{"compound": "InScSi2O7", "space_group": "C2", "system": "neutral O vacancy defect (site 3 of 4), 33-atom cell, chemical potentials of the pure elements", "method": "DFT (PBE)", "energy of formation [eV]": 5.14}
{"compound": "ordered W0.5Mo0.5S2", "space_group": "R3m", "system": "neutral W vacancy defect, 24-atom cell, chemical potentials of the pure elements", "method": "DFT-LDA", "remark": "doubtful: it includes the strain energy of another functional's geometry", "energy of formation [eV]": 6.64}
{"compound": "RhPtCu6", "space_group": "P-6m2", "system": "neutral Cu vacancy (site 2 of 2), 24-atom cell, from the pure elements", "method": "DFT (PBE)", "remark": "doubtful: it includes the strain energy of another functional's geometry", "energy of formation [eV]": 0.95}
{"compound": "AlScCu2O4", "space_group": "P2/m", "system": "neutral interstitial O, 32-atom cell, chemical potentials of the pure elements", "method": "MACE-MPA-0 (machine-learned potential)", "energy of formation [eV]": -0.16}
{"compound": "In3AlP2As2", "space_group": "R3m", "system": "neutral Al-on-As antisite (next to 1 Al and 3 In), 32-atom cell, from the pure elements", "method": "SevenNet-l3i5 (machine-learned potential)", "energy of formation [eV]": 2.08}
{"compound": "CuPt-ordered In0.5Ga0.5As", "system": "neutral In antisite on the As site (next to 1 Ga and 3 In), 28-atom cell, chemical potentials of the pure elements", "method": "r2SCAN meta-GGA", "remark": "doubtful: it includes the strain energy of another functional's geometry", "energy of formation [eV]": 2.78}
{"compound": "ZnBaAsF", "space_group": "P4/nmm", "system": "neutral Ba vacancy defect, 32-atom cell, chemical potentials of the pure elements", "method": "RPBE", "remark": "doubtful: it includes the strain energy of another functional's geometry", "energy of formation [eV]": 4.53}
{"compound": "ordered RuCl1.5Br1.5", "space_group": "Amm2", "system": "neutral Br vacancy defect (site 2 of 2), 32-atom cell, chemical potentials of the pure elements", "method": "rev-vdW-DF2", "energy of formation [eV]": 2.40}
{"compound": "YLa3O6", "space_group": "P3m1", "system": "neutral O vacancy defect (site 4 of 6), 30-atom cell, chemical potentials of the pure elements", "method": "DFT (PBE)", "energy of formation [eV]": 6.35}
{"compound": "SnZrBa2O6", "space_group": "I4/m", "system": "neutral Zr antisite on the Ba site, 30-atom cell, chemical potentials of the pure elements", "method": "DFT (PBE)", "remark": "doubtful: it includes the strain energy of another functional's geometry", "energy of formation [eV]": 1.71}
{"compound": "WHfN2", "space_group": "P-6m2", "system": "neutral B at an interstitial site, 32-atom cell, chemical potentials of the pure elements", "method": "DFT (PBE)", "energy of formation [eV]": 1.08}
{"compound": "CdPbSSe", "space_group": "R3m", "system": "neutral Se vacancy defect, 28-atom cell, chemical potentials of the pure elements", "method": "LAK", "remark": "doubtful: it includes the strain energy of another functional's geometry", "energy of formation [eV]": 2.18}
{"compound": "Zn3Na2Te4", "space_group": "P-43m", "system": "neutral Na vacancy defect (site 1 of 2), 36-atom cell, chemical potentials of the pure elements", "method": "MACE-MPA-0+D3(BJ) (machine-learned potential)", "energy of formation [eV]": 1.10}
{"compound": "Ge3N4 (germanium(IV) nitride)", "space_group": "I-43d", "system": "neutral interstitial N, 28-atom host supercell, Ge-rich regime", "method": "rSCAN", "remark": "doubtful: it includes the strain energy of another functional's geometry", "energy of formation [eV]": 4.65}
{"compound": "Al2CoRh", "space_group": "P4/mmm", "system": "neutral Al vacancy defect, 32-atom cell, chemical potentials of the pure elements", "method": "DFT (PBE)", "energy of formation [eV]": 2.84}
{"compound": "MoTaSe4", "space_group": "P-6m2", "system": "neutral Ta vacancy defect, 24-atom cell, chemical potentials of the pure elements", "method": "DFT-LDA", "remark": "doubtful: it includes the strain energy of another functional's geometry", "energy of formation [eV]": 3.94}
{"compound": "ordered SnS0.5Se1.5", "space_group": "P3m1", "system": "neutral Sn antisite on the S site, 24-atom cell, chemical potentials of the pure elements", "method": "MACE-MPA-0+D3(BJ) (machine-learned potential)", "energy of formation [eV]": 0.96}
{"compound": "IrRuO4", "space_group": "P-42_1m", "system": "neutral Ru antisite on the Ir site, 24-atom cell, chemical potentials of the pure elements", "method": "TPSS", "remark": "doubtful: it includes the strain energy of another functional's geometry", "energy of formation [eV]": -0.79}
{"compound": "ordered Sc0.5In0.5N", "space_group": "Amm2", "system": "neutral In vacancy defect (site 3 of 3), 24-atom cell, chemical potentials of the pure elements", "method": "MACE-MPA-0+D3(BJ) (machine-learned potential)", "energy of formation [eV]": 3.25}
{"compound": "ZnAg3", "space_group": "Pm-3m", "system": "neutral Zn vacancy defect, 32-atom host supercell, Ag-rich regime", "method": "MACE-MPA-0 (machine-learned potential)", "energy of formation [eV]": 0.71}
{"compound": "D022 vanadium trialuminide", "system": "neutral Al antisite on the vanadium site, 36-atom host supercell, V-rich regime", "method": "SevenNet-0 (machine-learned potential)", "energy of formation [eV]": 0.94}
{"compound": "HfS2 (hafnium disulphide)", "space_group": "P6_3mc", "system": "neutral H at an interstitial site, 24-atom host supercell, Hf-rich regime", "method": "PET-OMat-S (machine-learned potential)", "remark": "doubtful: it includes the strain energy of another functional's geometry", "energy of formation [eV]": 0.73}
{"compound": "Sb2Se2Te", "space_group": "R3m", "system": "neutral interstitial Sb, +2% biaxial (0001) strain, 35-atom supercell, elemental reference states", "method": "PET-OMat-S+D3(BJ) (machine-learned potential)", "energy of formation [eV]": 1.95}
{"compound": "hafnium indium carbide MAX phase", "system": "neutral In vacancy defect, 32-atom cell, chemical potentials of the pure elements", "method": "r2SCAN meta-GGA", "energy of formation [eV]": 3.06}
{"compound": "Mg4GeSiO8", "space_group": "P3m1", "system": "neutral Ge-on-Mg antisite (site 1 of 2), 28-atom cell, from the pure elements", "method": "PW91", "remark": "doubtful: it includes the strain energy of another functional's geometry", "energy of formation [eV]": 5.23}
{"compound": "layered rock-salt sodium indate", "system": "neutral interstitial O, (0001) biaxial strain ε = +2.4% (indexed on the ordered crystal's axes), 28 atoms per cell, elemental reference states", "method": "DFT (PBE)", "energy of formation [eV]": 1.16}
{"compound": "t-zirconium dioxide", "system": "neutral O vacancy defect, 24-atom host supercell, O-rich regime", "method": "DFT (PBEsol)", "energy of formation [eV]": 5.96}
{"compound": "Sn3GeO8", "space_group": "Cmmm", "system": "neutral Ge-on-Sn antisite (site 1 of 2), 48-atom cell, from the pure elements", "method": "AM05", "remark": "doubtful: it includes the strain energy of another functional's geometry", "energy of formation [eV]": 0.34}
{"compound": "MoCrCN", "space_group": "Pmm2", "system": "neutral Mo antisite on the Cr site, 32-atom cell, chemical potentials of the pure elements", "method": "DFT (PBE)", "energy of formation [eV]": -0.05}
{"compound": "ordered In0.5Ga0.5N", "space_group": "P3m1", "system": "neutral N vacancy defect (next to 1 Ga and 3 In), (0001) biaxial strain ε = +1% (indexed on the ordered crystal's axes), 36 atoms per cell, elemental reference states", "method": "DFT-LDA", "remark": "doubtful: it includes the strain energy of another functional's geometry", "energy of formation [eV]": 2.44}
{"compound": "ordered Hf0.125Zr0.875N", "space_group": "C2/m", "system": "neutral Zr vacancy defect (site 1 of 4), 32-atom cell, chemical potentials of the pure elements", "method": "MACE-MPA-0 (machine-learned potential)", "energy of formation [eV]": 2.59}
{"compound": "paraelectric antimony sulfide iodide", "system": "neutral Sb vacancy defect, 24-atom cell, chemical potentials of the pure elements", "method": "vdW-DF-cx", "remark": "doubtful: it includes the strain energy of another functional's geometry", "energy of formation [eV]": 2.66}